Task: estimate the r2SCAN+rVV10 result for GeH4 adsorbed on hydroxylated bixbyite In2O3(111), with 3.4 bridging OH per nm² (coverage 0.56 per nm², intact).
Answer: closest-contact distance between adsorbate H and surface In atoms not bonded to each other 2.65 Å and largest change in Ge–H bond distance upon adsorption 0.007 Å